Simulation summary

Hf2O8PbSn in C2
functional: rev-vdW-DF2
energy of mixing from HfSnO4 and HfPbO4 in the C2/c structure: 6.788 meV/atom